Computed values

Ruddlesden–Popper Sr3V2O7 (space group I4/mmm), -2% uniaxial strain along [001] / DFT-PBEsol / computed band gap 0.00 eV
Rb2CaH2Cl2 (space group #123) / HSE06@PBE / computed band gap 4.96 eV